DFT results

Crystal & Symmetry & System & Method & Mean distance from N to 3 W neighbours (for the defect's N) [Å] & Net spin moment [μB] \\
\hline
2H-WS2 & P63/mmc & N on S's site next to a vacancy of S, 2H polytype, at the measured lattice, charge +1, C3v symmetry & r2SCAN & 1.940 & 0 \\